DFT results

| crystal | method | remark | result | expt. |
|---|---|---|---|---|
| LaGa0.75Sc0.25O3/LaAl0.25Sc0.75O3 heterojunction on LaGa0.75Sc0.25O3(001) | a dielectric-dependent hybrid+SOC | this method failed a lab check: barrier for electrons | band offset CBM(LaAl0.25Sc0.75O3) − CBM(LaGa0.75Sc0.25O3) -0.091 eV | - |
| Ti3SiC2 on top of ZnO(000-1) | DFT-r2SCAN | - | interfacial energy -4.56 J/m2 | - |
| largely disordered Pt3Lu/amorphous HfO2, with 2 O/nm² at the interface | r2SCAN with HSE06 band edges | a learned potential made the glass; doubtful | Φ_Bp 3.226 eV | - |
| Ca(111) on C(0001) (graphite structure) | r2SCAN+rVV10 | this method failed its lab check | work of separation W_sep 0.91 J/m2; adhesion work (no more than twice the surface energy of the metal) 0.91 J/m2; contact angle 52 deg | - |
| Re on top of O-terminated diamond(110) | r2SCAN with HSE06 band edges | this method failed its lab check | Φ_Bn 3.70 eV; Φ_Bp 1.59 eV | - |
| interface between Na(110) and zinc blende-structured BN(110) | r2SCAN+rVV10 with HSE06 band edges | - | Φ_Bn 1.47 eV | - |
| crystalline Nb3V/amorphous ZrO2, with 7 O/nm² at the interface | r2SCAN with HSE06 band edges | a learned potential made the glass; doubtful | Φ_Bp 3.895 eV | - |
| cubic ZnSe(110)/cubic AlAs(110) heterojunction | r2SCAN+rVV10 with HSE06 band edges | - | band offset VBM(ZnSe) − VBM(AlAs) -0.53 eV; band offset CBM(ZnSe) − CBM(AlAs) -0.17 eV | the interface of AlAs with ZnSe: valence band offset 0.2 eV (in size, (001) face, Se-rich interface) |
| film of tetragonal MgSiAs2(110) on tetragonal ZnGeAs2(110) | r2SCAN+rVV10 | - | ideal work of separation 1.66 J/m2; shortest interatomic distance across the interface 2.38 Å; interfacial dipole shift -0.31 eV | - |
| tetragonal SrO2(001)/hexagonal MoTe2(0001) heterojunction | r2SCAN+rVV10 with HSE06 band edges | - | band offset VBM(SrO2) − VBM(MoTe2) -1.11 eV; band offset CBM(SrO2) − CBM(MoTe2) 2.38 eV | - |
| film of fcc Cu(110) on orthorhombic MgB7(011) | r2SCAN+rVV10 | - | shortest interatomic distance across the interface 1.97 Å; interface dipole potential step ΔV -0.47 eV | - |
| cubic LaAlO3(110)/monoclinic Y2GeO5(20-1) heterojunction | r2SCAN+rVV10 with HSE06 band edges | - | band offset VBM(LaAlO3) − VBM(Y2GeO5) -0.11 eV; band offset CBM(LaAlO3) − CBM(Y2GeO5) -1.11 eV | - |
| double perovskite Ca3WO6(010) covered by hexagonal Hf5Ge3(10-10) | r2SCAN+rVV10 with HSE06 band edges | this method failed a lab check: a barrier's change between two metals on one substrate | Φ_Bn 0.20 eV; Φ_Bp 4.42 eV | - |
| monoclinic B4C(010) covered by hexagonal V2AlC(0001) | r2SCAN+rVV10 with HSE06 band edges | this method failed a lab check: a barrier's change between two metals on one substrate | Φ_Bn 2.28 eV; Φ_Bp 1.50 eV | - |
| P63/mmc Ti3AlC2(0001) on C2/c Nb2O5(100) | r2SCAN+rVV10 with HSE06 band edges | this method failed a lab check: a barrier's change between two metals on one substrate | Φ_Bn 0.35 eV; Φ_Bp 3.76 eV | - |
| CoSi on top of Ga2AsSb(001) | DFT-r2SCAN | - | interfacial energy 1.50 J/m2 | - |
| RhSi on top of Si(111), with interfacial Er | r2SCAN with HSE06 band edges | this method failed its lab check; 4f levels left out | Φ_Bn 0.34 eV; Φ_Bp 0.78 eV | - |
| hexagonal SrCuAs(10-10)/tetragonal GeO2(100) heterojunction | r2SCAN+rVV10 with HSE06 band edges | - | band offset VBM(SrCuAs) − VBM(GeO2) 4.35 eV; band offset CBM(SrCuAs) − CBM(GeO2) 1.13 eV | - |
| perovskite CaSnO3(100) covered by cubic ZrMo2(110) | r2SCAN+rVV10 with HSE06 band edges | this method failed a lab check: a barrier's change between two metals on one substrate | Φ_Bn -0.15 eV; Φ_Bp 4.36 eV | - |
| film of rhombohedral B13C2(01-12) on chalcopyrite MgGeP2(100) | r2SCAN+rVV10 | this method failed a lab check: work of separation | work of separation W_sep 2.42 J/m2 | - |
| largely disordered NiPb/amorphous HfO2, with 7 O/nm² at the interface | r2SCAN with HSE06 band edges | a learned potential made the glass; doubtful | Φ_Bp 3.156 eV | - |
| epitaxial HfO2/Si(100) stack, with 2 added O atoms | r2SCAN with dielectric-dependent hybrid r2SCAN band edges | this method failed its lab check | hole tunneling barrier 4.22 eV; CBM of HfO2 above the VBM of Si 2.14 eV | - |
| film of monoclinic MoO2(010) on cubic SrZrO3(100) | r2SCAN+rVV10 | - | shortest interatomic distance across the interface 1.76 Å; interface dipole potential step ΔV 1.67 eV | - |
| I-42d CuAlTe2(110) on P213 RuSi(110) | r2SCAN+rVV10 | - | work of separation W_sep 1.57 J/m2; shortest interatomic distance across the interface 2.26 Å; interface dipole potential step ΔV -0.76 eV | - |